Simulation summary

Dissolved Co in NbN [P-6m2] (rich limits set by the pure elements or spontaneous vacancies, ignoring other compounds) was studied in RPBE on r2SCAN geometries (remark: the same calculation in r2SCAN missed its lab check), where its equilibrium activation energy for diffusion by the Nb vacancy mechanism, relative to its most stable site (Nb-rich limit) equals 4.93 eV and its equilibrium activation energy for diffusion by the Nb vacancy mechanism, relative to its most stable site (N-rich limit) equals 3.02 eV.
Cu impurity in trigonal Nb2N [P-31m, #162] (rich limits from the elemental reference phases or the onset of spontaneous vacancy formation, neglecting secondary compound phases) was studied in optB86b-vdW on r2SCAN geometries (remark: the same calculation in r2SCAN missed its lab check), where its equilibrium activation energy for diffusion by the Nb vacancy mechanism, relative to its most stable site (Nb-rich limit) equals 5.68 eV and its equilibrium activation energy for diffusion by the Nb vacancy mechanism, relative to its most stable site (N-rich limit) equals 4.10 eV.